Crystal	System	Functional	Remark	Segregation energy relative to a substitutional site in bulk TiSi2 (negative = favorable segregation) [eV]
W replacing Si at the (131) twin boundary in C54-phase TiSi2	substituting on the most open Si site, one solute atom per 0.73 nm², with a the shortest axis and c the longest	r2SCAN meta-GGA	not checked against measurements	-0.60